DFT results

Task: estimate the PET-MAD-S 1.6 (machine-learned potential) result for Al3GaPSb3 in #160 (remark: without LO-TO splitting).
Answer: highest zone-center phonon 419 cm-1